Simulation summary

1. isolated neutral H–As atom pair, lowest electronic state found, positive if the As end is positive: scalar-relativistic r2SCAN dipole moment at a separation of 1.2 Å -0.67 D, dipole moment at a separation of 1.3 Å -0.51 D
2. gaseous PbH4, name: lead tetrahydride: ωB97M-V without VV10//ωB97X-D3(BJ) electric dipole moment 0.00 D
3. gaseous Ru(iPr-amd)3, iPr-amd: N,N'-diisopropylacetamidinato: PBE0-D3(BJ) molecular dipole moment 0.05 D, HOMO energy, E_HOMO -4.80 eV, computed H-L gap 3.46 eV, E_ZPE 1931.6 kJ mol⁻¹, S°(298 K) 955 J/(mol K), harmonic wavenumber of the strongest infrared band 1585 cm^-1
4. gaseous Sr(dmap)2, dmap: 1-dimethylamino-2-propoxo: PBE0-D3(BJ) molecular dipole moment 4.72 D, HOMO energy, E_HOMO -5.67 eV, computed H-L gap 4.76 eV, E_ZPE 897.8 kJ mol⁻¹, S°(298 K) 591 J/(mol K), harmonic wavenumber of the strongest infrared band 2976 cm^-1
5. gaseous Ta(C5Me5)(C7H7) (C7H7 has SMILES C1=CC=C[CH-]C=C1), from the crystal with space group Pnma, 4 formula units per primitive cell, an ordered model of a disordered crystal: rev-vdW-DF2 electric dipole moment 2.98 D, mean Ta-C bond length 2.338 Å
6. isolated neutral Cr–In atom pair, lowest electronic state found, positive if the In end is positive: scalar-relativistic r2SCAN dipole moment at a separation of 2 Å -1.36 D, dipole moment at a separation of 2.2 Å -1.60 D, dipole moment at a separation of 2.4 Å -0.88 D, dipole moment at a separation of 2.6 Å -0.89 D
7. gaseous Co(NH2)(chd), name: amido(1,3-cyclohexadiene)cobalt: ωB97M-V without VV10//ωB97X-D3(BJ) (remark: a ground state's spin is unsure) electric dipole moment 1.94 D
8. gaseous MnMe(CO)2, name: dicarbonyl(methyl)manganese: ωB97M-V without VV10//ωB97X-D3(BJ) electric dipole moment 1.91 D
9. gaseous AlEt2Cl: PBE0-D3(BJ) molecular dipole moment 2.15 D, HOMO energy, E_HOMO -7.33 eV, computed H-L gap 6.66 eV, E_ZPE 343.1 kJ mol⁻¹, S°(298 K) 403 J/(mol K), harmonic wavenumber of the strongest infrared band 629 cm^-1
10. gaseous Ga(NHMe), name: (methylamido)gallium: ωB97M-V without VV10//ωB97X-D3(BJ) electric dipole moment 0.73 D
11. gaseous Hf(C5Me5)(C7H15N2)(Me)2 (C7H15N2 has SMILES CCN=C[N-]C(C)(C)C), from the crystal with space group P21/c, 4 formula units per primitive cell, hypothetical packing copied from the Zr analogue, an ordered model of a disordered crystal: rev-vdW-DF2 electric dipole moment 2.61 D, mean Hf-N bond length 2.269 Å, mean Hf-C bond length 2.436 Å
12. an isolated pair of neutral O and Sb atoms, lowest electronic state found, positive if the Sb end is positive: scalar-relativistic r2SCAN dipole moment at a separation of 1.1 Å -0.98 D, dipole moment at a separation of 1.2 Å -0.04 D, dipole moment at a separation of 1.3 Å 0.70 D, dipole moment at a separation of 1.4 Å 1.32 D, dipole moment at a separation of 1.5 Å 1.88 D, dipole moment at a separation of 1.6 Å 2.38 D
13. gaseous SiEt2: PBE0-D3(BJ) molecular dipole moment 1.48 D, HOMO energy, E_HOMO -5.88 eV, computed H-L gap 3.79 eV, E_ZPE 337.6 kJ mol⁻¹, S°(298 K) 360 J/(mol K), harmonic wavenumber of the strongest infrared band 3040 cm^-1
14. gaseous Nb(tBu)F4: PBE0-D3(BJ) molecular dipole moment 2.80 D, HOMO energy, E_HOMO -7.97 eV, computed H-L gap 5.22 eV, E_ZPE 340.5 kJ mol⁻¹, S°(298 K) 468 J/(mol K), harmonic wavenumber of the strongest infrared band 677 cm^-1
15. gaseous Te(SiMe3)2, name: bis(trimethylsilyl)tellurium: ωB97M-V without VV10//ωB97X-D3(BJ) electric dipole moment 1.89 D
16. gaseous W(C6H6)2, name: bis(benzene)tungsten: ωB97M-V without VV10//ωB97X-D3(BJ) electric dipole moment 0.00 D
17. gaseous Ir(SiH3)(CO)2, name: dicarbonyl(silyl)iridium: ωB97M-V without VV10//ωB97X-D3(BJ) electric dipole moment 1.93 D
18. an isolated pair of neutral N and Hg atoms, lowest electronic state found, positive if the Hg end is positive: scalar-relativistic r2SCAN dipole moment at a separation of 0.2 Å 0.22 D, dipole moment at a separation of 0.25 Å 1.34 D, dipole moment at a separation of 0.3 Å 1.13 D, dipole moment at a separation of 0.35 Å 0.69 D, dipole moment at a separation of 0.4 Å 0.16 D, dipole moment at a separation of 0.45 Å -0.30 D
19. gaseous SF3Br, name: bromotrifluorosulfur: ωB97M-V without VV10//ωB97X-D3(BJ) electric dipole moment 0.94 D
20. gaseous [ZnCl(NEtMe)]2: PBE0-D3(BJ) molecular dipole moment 0.00 D, HOMO energy, E_HOMO -7.03 eV, computed H-L gap 6.38 eV, E_ZPE 589.8 kJ mol⁻¹, S°(298 K) 568 J/(mol K), harmonic wavenumber of the strongest infrared band 2998 cm^-1
21. gaseous 1-C4F8, name: octafluoro-1-butene: ωB97M-V without VV10//ωB97X-D3(BJ) electric dipole moment 0.98 D, electronic contribution to the mean static polarizability 8.47 Å³
22. isolated neutral Y–Ag atom pair, lowest electronic state found, positive if the Ag end is positive: scalar-relativistic r2SCAN dipole moment at a separation of 0.3 Å 2.77 D, dipole moment at a separation of 0.35 Å -1.35 D, dipole moment at a separation of 0.4 Å 1.38 D, dipole moment at a separation of 0.45 Å -1.65 D, dipole moment at a separation of 0.5 Å -1.90 D, dipole moment at a separation of 0.6 Å -3.97 D
23. an isolated pair of neutral K and Y atoms, lowest electronic state found, positive if the Y end is positive: scalar-relativistic r2SCAN dipole moment at a separation of 0.25 Å 3.43 D, dipole moment at a separation of 0.3 Å 2.67 D, dipole moment at a separation of 0.35 Å 0.00 D, dipole moment at a separation of 0.4 Å 0.30 D, dipole moment at a separation of 0.45 Å 0.18 D, dipole moment at a separation of 0.5 Å 0.18 D
24. gaseous Hf(MeCp)Br3: PBE0-D3(BJ) molecular dipole moment 4.37 D, HOMO energy, E_HOMO -7.55 eV, computed H-L gap 5.72 eV, E_ZPE 301.7 kJ mol⁻¹, S°(298 K) 492 J/(mol K), harmonic wavenumber of the strongest infrared band 841 cm^-1